Relaxed structures from a DFT study of interstitial Si near the interface of HfO2/SiO2 on Si(001)

They can include metastable forms and reference structures, such as a clean host or a free molecule. Learned potentials proposed many of the starting structures, and made any amorphous part.

A periodic cell (H8Hf66O260Si245, charge +1, net moment 1 μB), relaxed in HSE06:
579
Lattice="10.8885 10.8885 0 -10.8885 10.8885 0 1.0762 -0.3654 37.9438" pbc="T T T"
O -8.027 13.604 0.142
O 2.867 13.605 0.15
O -2.556 8.1 0.205
O -2.556 18.99 0.205
Si -1.418 9.257 0.27
Si -6.852 14.729 0.287
Si 4.04 14.733 0.293
Si -1.419 20.147 0.264
Si 1.603 1.717 0.41
Si 2.013 7.046 0.378
Si -6.772 9.381 0.426
Si 4.114 9.38 0.429
Si 1.605 12.612 0.425
Si 2.015 17.938 0.368
Si -3.676 6.964 0.496
Si -3.676 17.853 0.5
Si -1.702 3.564 0.616
Si -3.374 12.676 0.576
Si 7.513 12.677 0.577
Si -1.702 14.453 0.619
Si 0.253 8.141 1.55
Si 0.254 19.03 1.543
Si -8.051 10.935 1.617
Si 2.838 10.934 1.622
Si 3.033 5.451 1.718
Si -5.244 8.185 1.745
Si 5.644 8.185 1.749
Si -2.4 10.896 1.715
Si 8.488 10.895 1.713
Si -5.209 13.661 1.659
Si 5.681 13.662 1.662
Si 3.031 16.344 1.714
Si 0.112 2.752 1.849
Si -2.569 5.377 1.799
Si -2.569 16.265 1.802
Si 0.111 13.644 1.857
Si -1.092 6.784 2.994
Si -9.35 9.526 2.994
Si 1.538 9.526 2.999
Si -3.846 9.561 3.046
Si 7.043 9.562 3.047
Si -6.609 12.257 2.976
Si 4.281 12.258 2.978
Si -1.09 17.674 2.992
Si 1.569 4.146 3.065
Si -6.538 6.792 3.121
Si 4.351 6.79 3.124
Si 1.569 15.041 3.066
Si -1.095 1.283 3.186
Si -3.954 4.1 3.156
Si -1.096 12.171 3.189
Si -3.956 14.987 3.156
Si -2.529 2.699 4.431
Si 0.222 5.478 4.436
Si -7.966 8.182 4.379
Si -2.473 8.155 4.366
Si 2.922 8.182 4.382
Si -5.249 10.906 4.38
Si 5.64 10.908 4.381
Si -7.95 13.618 4.375
Si -2.53 13.587 4.432
Si 2.938 13.621 4.373
Si 0.223 16.37 4.437
Si -2.471 19.044 4.366
Si -5.237 5.459 4.53
Si -10.622 10.827 4.489
Si 0.266 10.828 4.493
Si -5.236 16.347 4.534
Si -1.147 4.081 5.766
Si 4.263 4.071 5.799
Si -3.822 6.826 5.796
Si 1.578 6.835 5.774
Si -6.593 9.533 5.753
Si -1.142 9.487 5.79
Si 4.297 9.535 5.755
Si -9.272 12.249 5.781
Si -3.896 12.241 5.774
Si 6.992 12.244 5.774
Si 1.617 12.253 5.781
Si -1.144 14.971 5.766
Si 4.262 14.962 5.796
Si -3.819 17.715 5.797
Si 1.581 17.725 5.773
Si -1.14 20.376 5.788
Si 0.223 2.718 7.123
Si 2.92 5.462 7.128
Si -5.217 8.181 7.13
Si 5.675 8.184 7.129
Si -2.515 10.875 7.107
Si 8.376 10.877 7.104
Si -5.237 13.608 7.134
Si 0.226 13.61 7.125
Si 5.648 13.611 7.132
Si 2.922 16.353 7.128
Si -2.488 5.439 7.156
Si 0.217 8.149 7.159
Si -7.926 10.894 7.152
Si 2.964 10.9 7.153
Si -2.482 16.328 7.156
Si 0.221 19.038 7.157
Si -1.161 1.352 8.466
Si -3.88 4.074 8.49
Si 1.57 4.104 8.479
Si -6.581 6.799 8.483
Si -1.137 6.798 8.527
Si 4.309 6.8 8.478
Si -9.304 9.517 8.492
Si -3.852 9.536 8.494
Si 1.584 9.522 8.488
Si 7.043 9.539 8.492
Si -1.158 12.24 8.464
Si -6.563 12.256 8.512
Si 4.326 12.262 8.517
Si -3.869 14.959 8.49
Si 1.575 14.996 8.483
Si -1.127 17.685 8.527
Si 2.964 2.772 9.823
Si 5.665 5.437 9.846
Si 2.966 8.172 9.843
Si 0.182 10.86 9.819
Si 11.072 10.859 9.817
Si -2.518 13.586 9.849
Si 8.357 13.587 9.844
Si 2.966 13.667 9.834
Si -5.23 5.436 9.857
Si 0.216 5.43 9.872
Si -7.922 8.169 9.853
Si -2.515 8.165 9.872
Si 8.387 8.17 9.865
Si -5.183 10.904 9.86
Si 5.711 10.908 9.858
Si 0.228 16.323 9.88
Si 1.574 1.369 11.062
Si 1.574 12.259 11.065
Si -1.198 4.076 11.185
Si 4.332 4.094 11.249
Si -3.893 6.804 11.217
Si 1.595 6.811 11.195
Si 7.011 6.804 11.199
Si -6.522 9.527 11.189
Si 4.375 9.525 11.178
Si -1.172 14.957 11.193
Si 1.605 17.696 11.217
Si -1.173 9.53 11.25
Si 9.725 9.53 11.255
Si -3.847 12.238 11.274
Si 7.04 12.24 11.282
Si 4.33 14.985 11.272
Si 0.182 2.646 12.415
Si -7.908 10.967 12.394
Si 2.985 10.961 12.382
Si 0.203 13.531 12.445
Si -2.548 5.445 12.572
Si 2.976 5.503 12.573
Si -5.2 8.176 12.625
Si 0.225 8.156 12.556
Si 5.71 8.174 12.605
Si -5.196 13.613 12.64
Si -2.525 16.341 12.554
Si 2.981 16.393 12.615
Si 0.247 19.062 12.57
Si -2.547 10.84 12.685
Si 8.352 10.844 12.686
Si 5.69 13.608 12.661
Si 1.539 4.039 13.679
Si -9.205 9.609 13.75
Si 1.679 9.586 13.708
Si 1.575 14.902 13.736
Si -1.153 6.805 13.914
Si -6.594 12.202 13.912
Si -1.098 12.201 13.923
Si 4.294 12.177 13.919
Si 9.802 12.209 13.918
Si -1.119 17.683 13.906
Si -6.63 6.93 14.05
Si 4.273 6.909 13.999
Si -3.853 15.003 14.003
Si 7.019 14.998 14.04
Si -3.874 9.472 14.139
Si 7.035 9.465 14.133
Si 2.641 2.531 15.04
Si 0.058 5.173 15.044
Si 0.567 11.043 15.129
Si 2.647 13.354 15.102
Si 0.074 16.049 15.059
Si 0.583 0.203 15.162
Si -2.144 2.953 15.194
Si 3.296 8.748 15.167
Si -7.592 8.794 15.228
Si -5.77 10.41 15.221
Si 5.117 10.37 15.206
Si -2.15 13.856 15.185
Si -5.036 5.77 15.313
Si 5.882 5.777 15.266
Si -2.643 7.834 15.449
Si 8.286 7.825 15.432
O 1.587 1.414 15.603
O 1.566 12.239 15.606
O -1.027 4.075 15.656
O 7.088 6.768 15.742
O -1.03 14.965 15.664
O -3.82 6.757 15.773
H 0.851 5.794 16.127
H 0.862 16.669 16.148
O 3.082 3.38 16.358
O 0.325 10.203 16.525
O -2.723 13.124 16.532
O 8.234 13.068 16.546
O 3.093 14.062 16.496
O 2.509 8.601 16.636
H -5.484 10.843 16.619
H 5.381 10.785 16.616
O 0.334 21.166 16.569
O 5.147 5.457 16.691
O -8.361 8.713 16.712
O 5.092 16.312 16.718
O -1.961 8.098 16.932
O -1.928 18.926 16.934
Si 1.304 9.313 17.47
Si 1.311 20.303 17.549
O 6.553 14.518 17.823
Si 2.648 3.422 17.911
O -0.819 5.931 17.973
Si -2.991 13.661 18.03
Si 7.914 13.665 18.015
Si 2.665 14.185 18.044
O -4.326 14.577 17.954
O -0.723 16.784 17.988
O 1.131 4.011 18.082
Si 5.346 4.731 18.099
Si 5.353 15.555 18.111
Si -1.086 7.514 18.173
O 0.361 8.237 18.207
O 1.141 14.777 18.177
Si -1.024 18.365 18.162
O 0.37 19.171 18.234
O -1.597 3.507 18.495
O -8.091 12.817 18.492
O -1.592 14.356 18.512
O 3.871 4.266 18.598
Si -0.328 4.529 18.636
O 2.013 10.215 18.622
O -8.94 10.332 18.723
O 3.9 15.052 18.658
Si -0.311 15.367 18.682
O 2.802 12.737 18.772
O -3.469 12.476 18.993
O 7.453 12.563 19.078
O -4.922 5.588 19.293
O 5.922 5.705 19.294
O 7.196 10.013 19.54
Si -8.713 11.736 19.5
O -1.856 7.769 19.606
Si 2.192 11.493 19.567
O -1.852 18.56 19.599
O 0.749 1.502 19.933
O -4.163 10.119 19.963
O -0.126 4.798 20.207
Hf 6.427 8.376 20.211
Si 7.73 11.41 20.159
Si -3.303 11.481 20.241
O 0.81 12.019 20.19
O -0.155 15.658 20.25
O -1.682 11.26 20.319
O 9.336 11.333 20.312
Si -4.493 5.236 20.814
O 3.18 11.022 20.845
O -7.831 11.549 20.835
Si -4.541 16.046 20.802
Si -0.353 1.19 21.035
O -3.084 15.431 21.047
O -3.05 4.583 21.104
Si 4.433 9.838 21.113
Si -0.481 11.933 21.136
Si -1.663 8.05 21.195
Si -1.643 18.863 21.204
Hf -4.875 8.852 21.28
O -5.673 15.03 21.378
O 6.277 6.614 21.508
O -4.486 6.724 21.48
O -0.49 9.008 21.549
O 5.285 15.113 21.459
O 7.111 11.738 21.61
O -0.561 19.91 21.588
O 3.316 5.891 21.67
O -3.714 12.08 21.675
O 3.206 16.657 21.658
Hf -1.144 4.566 21.812
O -6.728 8.25 21.807
O 7.793 8.48 21.79
Hf -1.189 15.369 21.845
O -0.798 2.511 21.928
O -0.827 13.35 21.903
O 3.982 8.462 22.043
O -3.009 8.62 22.024
O -1.553 6.648 22.067
O -1.525 17.493 22.108
O 1.561 18.666 22.09
O 2.79 3.24 22.154
Si 3.853 4.437 22.177
O 1.474 7.729 22.231
O 2.932 13.984 22.21
Si 3.882 15.283 22.212
O 0.239 0.364 22.297
Si 3.013 18.12 22.315
Si 2.932 7.243 22.448
O -0.071 11.168 22.494
O -5.46 10.295 22.575
O 4.864 10.655 22.583
Hf -7.768 11.994 22.759
Hf 3.208 12.014 23.126
Hf 0.705 20.19 23.078
O 0.396 4.897 23.165
Hf 0.602 9.287 23.216
O -8.283 10.021 23.239
O 0.372 15.721 23.165
Hf -3.304 6.721 23.309
Hf 7.505 6.741 23.264
O 2.441 10.052 23.442
Hf -4.314 11.776 23.543
Hf 6.532 11.816 23.509
O -6.013 12.863 23.555
O 1.575 1.885 23.736
O 4.972 13.032 23.707
O 3.819 4.648 23.83
O -4.429 5.114 23.779
O 1.495 12.788 23.753
O 3.792 15.591 23.847
O -4.441 15.968 23.8
Hf -0.467 1.613 23.932
O -2.043 4.92 23.939
O 8.333 12.937 23.928
O -2.066 15.793 23.925
O -5.016 7.688 24.02
O -2.512 12.956 24.02
O 3.329 18.184 24.002
O 3.317 7.222 24.078
O 5.834 7.64 24.105
Hf 4.457 9.192 24.122
Hf -6.459 9.26 24.11
Hf -0.506 12.484 24.062
Hf 1.827 3.884 24.186
Hf 1.823 14.789 24.233
O 0.546 18.781 24.601
O 0.53 7.859 24.724
O 6.207 10.195 24.734
O 10.61 10.673 24.687
Hf -0.52 16.985 24.691
O -2.218 18.379 24.75
Hf -0.487 6.063 24.773
O -2.173 7.488 24.802
O -0.296 10.65 24.831
O -4.693 10.207 24.917
Hf 7.474 14.56 24.941
Hf 5.019 5.937 25.006
Hf -3.42 14.57 25.017
Hf 5.023 16.895 24.956
O -7.206 11.269 25.058
O 3.68 11.433 25.119
O 0.082 3.124 25.245
O 0.1 14.039 25.335
O 1.356 5.52 25.499
O -4.341 12.614 25.533
O 1.332 16.454 25.452
O 6.585 12.566 25.605
Hf -6.371 13.106 25.704
O 5.604 15.016 25.846
O 2.698 3.059 25.897
O 2.722 13.949 25.917
O -5.336 14.935 25.915
Hf 2.115 18.284 25.946
Hf 2.129 7.35 26.041
O -7.208 8.828 26.008
O 3.667 8.852 25.971
Hf 4.608 13.216 26.034
O -4.218 6.311 26.321
O 6.68 6.284 26.335
O 3.742 6.086 26.53
O 8.578 9.784 26.463
O 3.712 16.975 26.482
O -1.135 6.023 26.636
O -2.331 9.804 26.578
O -1.139 16.946 26.58
Hf 10.482 10.478 26.747
Hf 6.784 10.682 26.701
O 1.428 0.822 26.831
Hf -2.625 7.608 26.801
Hf 8.264 7.623 26.761
Hf -4.131 10.66 26.802
O 1.235 20.061 26.836
O -2.92 3.763 26.855
O 1.249 9.147 26.909
Hf -0.41 10.447 26.856
Hf -7.908 10.515 26.905
Hf 2.982 10.496 26.926
O 1.436 11.7 26.899
O -2.924 14.683 26.918
O -0.981 1.505 26.999
O -0.977 12.38 27.057
Hf 0.916 2.757 27.163
Hf 0.934 13.637 27.193
O -6.215 11.809 27.342
O 4.773 11.561 27.388
O 6.468 8.853 27.549
O -4.424 8.803 27.56
Hf 6.473 15.758 27.816
Hf -4.39 15.848 27.912
O 5.029 14.137 28.049
O 1.869 17.87 28.032
O -0.967 18.867 28.019
O 1.933 6.935 28.092
O -0.953 7.963 28.053
O -0.537 3.939 28.206
O 7.322 11.931 28.201
O -3.645 12.068 28.191
O -0.504 14.85 28.209
O 2.226 3.813 28.329
O 2.294 14.712 28.32
Hf -2.031 13.432 28.385
Hf 8.842 13.402 28.355
Hf 3.359 5.496 28.511
O -2.925 6.16 28.53
O -5.992 14.591 28.46
Hf 3.238 16.491 28.464
O -2.89 17.1 28.552
Hf -0.961 16.793 28.736
Hf -0.987 5.876 28.773
O -5.729 6.286 28.82
O 10.577 10.387 28.836
O 5.203 6.417 28.858
O 2.776 9.729 28.869
O -8.181 9.757 28.861
O -0.283 10.355 28.922
Hf 0.812 8.523 29.002
Hf 0.76 19.469 28.965
Hf -5.301 12.826 29.202
O 0.912 1.895 29.34
Hf 5.651 12.602 29.255
Hf -5.137 8.271 29.382
Hf 5.752 8.357 29.395
O 0.923 12.806 29.371
O 7.251 14.345 29.386
O -3.605 14.39 29.418
O -5.498 10.426 29.592
O 5.414 10.496 29.763
O -7.151 12.404 29.894
O 3.72 12.392 29.881
O 0.152 6.952 30.123
O 0.163 17.857 30.089
Hf 2.347 2.979 30.21
O 9.251 12.801 30.25
Hf 2.376 13.881 30.213
O -1.621 12.795 30.268
O 2.899 5.112 30.389
O -3.535 8.198 30.38
O 7.355 8.226 30.384
O 2.927 16.006 30.365
Hf -7.271 10.364 30.489
Hf 3.561 10.366 30.552
Hf -0.001 11.418 30.607
Hf 10.868 11.411 30.573
O -1.37 4.677 30.762
O -1.359 15.562 30.758
O -6.511 8.449 30.851
O 4.376 8.482 30.889
O 0.936 9.375 30.899
O 0.832 20.283 30.872
O -5.046 13.41 31.241
O 5.83 13.405 31.24
Hf -2.967 14.158 31.411
Hf 7.905 14.156 31.385
O 1.93 0.876 31.583
O 1.046 3.707 31.649
O 1.947 11.755 31.619
O 1.064 14.607 31.648
Si -3.184 8.422 31.94
Si 7.7 8.425 31.947
Si -0.321 4.513 31.973
Si -0.311 15.403 31.965
O 3.493 3.391 32.072
O -3.832 4.945 32.083
O 3.501 14.288 32.072
O -3.82 15.833 32.099
Hf 0.254 18.773 32.141
O -1.72 7.873 32.191
Hf 0.272 7.88 32.157
O 2.387 18.122 32.25
O -1.731 18.745 32.194
O 2.39 7.22 32.271
O -3.43 9.972 32.298
O 7.465 9.971 32.319
O -1.018 11.005 32.28
O 9.866 11.031 32.269
Hf 2.504 5.196 32.471
Si -6.069 13.497 32.516
Si 4.822 13.501 32.525
Hf 2.512 16.098 32.459
O 0.343 5.826 32.621
O -7.681 9.855 32.648
O -3.082 12.611 32.624
O 7.794 12.618 32.611
O 0.348 16.722 32.606
O 3.207 9.854 32.712
O -4.389 7.612 32.765
O 6.496 7.609 32.769
Si -2.491 11.151 32.924
Si 8.398 11.165 32.923
O -6.64 12.011 32.861
O 4.247 12.021 32.892
O 4.726 16.863 32.947
O 4.728 5.964 32.956
Hf -6.842 7.97 32.956
Hf 4.053 7.96 32.971
Si -8.153 11.377 32.965
Si 2.742 11.377 33.014
O -1.118 3.601 33.082
Si -4.514 5.96 33.103
Si 6.374 5.958 33.111
O -1.106 14.49 33.078
O 0.288 8.726 33.942
O -5.463 14.197 33.853
O 5.424 14.211 33.859
O 0.28 19.614 33.93
O 1.925 0.781 34.294
O 1.915 11.679 34.326
O 2.437 5.219 34.426
O 2.44 16.119 34.411
O -3.7 5.854 34.509
O -2.642 10.962 34.542
O 8.252 10.98 34.541
O -3.708 16.745 34.521
Si -0.901 3.44 34.743
Si -0.901 14.33 34.743
O 3.416 7.631 34.821
O 3.409 18.532 34.803
O 0.62 2.873 35.082
O 0.623 13.779 35.092
O 3.483 2.523 35.328
O -1.257 4.912 35.292
O -1.629 7.463 35.252
O -2.091 13.39 35.251
O 3.481 13.427 35.339
O 8.79 13.402 35.261
O -1.266 15.799 35.291
O -1.633 18.351 35.251
Si 1.955 1.939 35.442
Si 2.444 6.468 35.449
Si -0.139 8.142 35.376
Si -5.782 13.677 35.382
Si 5.106 13.687 35.389
Si 2.443 17.366 35.437
Si -0.143 19.033 35.367
Si -2.405 6.061 35.484
O -4.687 12.461 35.519
O 6.197 12.468 35.521
Si 1.953 12.846 35.463
Si -2.409 16.951 35.488
Si -3.077 12.134 35.565
Si 7.808 12.143 35.569
O 0.938 6.993 35.728
O 0.936 17.885 35.717
O -0.085 9.217 36.619
O -5.459 14.678 36.626
O 5.433 14.685 36.633
O -0.088 20.105 36.612
O 1.876 1.241 36.9
O 2.867 5.904 36.91
O 1.872 12.147 36.918
O 2.871 16.802 36.896
O -3.026 5.996 36.979
O -3.026 16.884 36.985
O -2.733 11.683 37.064
O 8.149 11.683 37.066
H -0.153 3.62 37.226
H -5.049 9.59 37.16
H 5.836 9.587 37.161
H -0.153 14.511 37.23
O -6.78 7.887 37.892
O 4.106 7.884 37.899
